DFT results

Within r2SCAN meta-GGA, Ga3Zn4AuSr2 (space group P-4m2) is found to have an elastic constant (C11) of 106 GPa, an elastic constant (C12) of 18.5 GPa, an elastic constant (C13) of 54.1 GPa, an elastic constant (C33) of 94.6 GPa, an elastic constant (C44) of 26.7 GPa and an elastic constant (C66) of 21.6 GPa. Within r2SCAN meta-GGA, Ta5B2As (space group I4/mcm) is found to have an elastic constant (C11) of 488 GPa, an elastic constant (C12) of 135 GPa, an elastic constant (C13) of 154 GPa, an elastic constant (C33) of 434 GPa, an elastic constant (C44) of 188 GPa and an elastic constant (C66) of 148 GPa. Within r2SCAN meta-GGA, Ag2NiLa2 (space group C2/m) is found to have an elastic constant (C11) of 75.6 GPa, an elastic constant (C12) of 48.8 GPa, an elastic constant (C13) of 50.0 GPa, an elastic constant (C22) of 80.4 GPa, an elastic constant (C23) of 50.3 GPa and an elastic constant (C33) of 84.2 GPa. Within r2SCAN meta-GGA, FeCoAlB2 (space group Amm2) is found to have an elastic constant (C44) of 139 GPa, an elastic constant (C55) of 143 GPa and an elastic constant (C66) of 173 GPa. Within r2SCAN meta-GGA, Al2Au2Ag (space group P-1) is found to have an elastic constant (C45) of -3.2 GPa, an elastic constant (C46) of 7.1 GPa and an elastic constant (C56) of 1.9 GPa. LaTe2 (space group P4/nmm) was studied in r2SCAN+rVV10, where its elastic constant (C11) equals 93.5 GPa, its elastic constant (C12) equals 54.7 GPa, its elastic constant (C13) equals 31.6 GPa, its elastic constant (C33) equals 105 GPa, its elastic constant (C44) equals 27.9 GPa and its elastic constant (C66) equals 29.4 GPa. Ga2Pd8Se (space group C2/m) was studied in r2SCAN meta-GGA, where its elastic constant (C11) equals 160 GPa, its elastic constant (C12) equals 125 GPa, its elastic constant (C13) equals 126 GPa, its elastic constant (C22) equals 216 GPa, its elastic constant (C23) equals 153 GPa and its elastic constant (C33) equals 188 GPa. MnVAs2 (space group Pnnm) was studied in r2SCAN meta-GGA, where its elastic constant (C11) equals 131 GPa, its elastic constant (C12) equals 38.3 GPa, its elastic constant (C13) equals 51.4 GPa, its elastic constant (C22) equals 150 GPa, its elastic constant (C23) equals 56.1 GPa and its elastic constant (C33) equals 151 GPa. Zn6AgMg2 (space group C2/m) was studied in r2SCAN meta-GGA, where its elastic constant (C44) equals 18.9 GPa, its elastic constant (C55) equals 33.0 GPa, its elastic constant (C66) equals 47.3 GPa, its elastic constant (C15) equals -20.1 GPa, its elastic constant (C25) equals -0.1 GPa and its elastic constant (C35) equals -12.7 GPa. Within r2SCAN meta-GGA, Sc5O6 (space group C2/m) is found to have an elastic constant (C11) of 301 GPa, an elastic constant (C12) of 93.7 GPa, an elastic constant (C13) of 103 GPa, an elastic constant (C22) of 307 GPa, an elastic constant (C23) of 107 GPa and an elastic constant (C33) of 282 GPa. TiCu2P2 (space group P-3m1) was studied in r2SCAN meta-GGA, where its elastic constant (C11) equals 240 GPa, its elastic constant (C12) equals 94.6 GPa, its elastic constant (C13) equals 91.3 GPa, its elastic constant (C33) equals 221 GPa, its elastic constant (C44) equals 68.2 GPa and its elastic constant (C14) equals 16.6 GPa. Ti2CrBa3O9 (space group C2/m) was studied in r2SCAN+U, where its elastic constant (C46) equals -16.4 GPa.